At the r²SCAN level, an ordered alloy with Mo on 1 of 8 Ti sites in TiN (Fm-3m) (neutral Ti7MoN8 cell of symmetry Fm-3m, in tension along [100], other stresses relaxed) shows a Ti-N bond length (most elongated bond of this type) under a tensile strain of 0% of 2.076 Å, a Ti-N bond length (most elongated bond of this type) under a tensile strain of 1% of 2.098 Å, a Ti-N bond length (most elongated bond of this type) under a tensile strain of 2.5% of 2.132 Å, a Ti-N bond length (most elongated bond of this type) under a tensile strain of 5% of 2.189 Å, a Ti-N bond length (most elongated bond of this type) under a tensile strain of 7.5% of 2.248 Å and a Ti-N bond length (most elongated bond of this type) under a tensile strain of 10% of 2.308 Å.